First-principles data

Calculations on CH2CNC adsorbed on Ru(0001) with rev-vdW-DF2 yield a shortest adsorbate-to-substrate C–Ru bond distance of 2.00 Å, a shortest adsorbate-to-substrate N–Ru bond distance of 2.17 Å, a d_max(C-N) within the adsorbate of 1.41 Å, a C-C bond length of the adsorbed species of 1.45 Å and a d_max(C-H) within the adsorbate of 1.10 Å.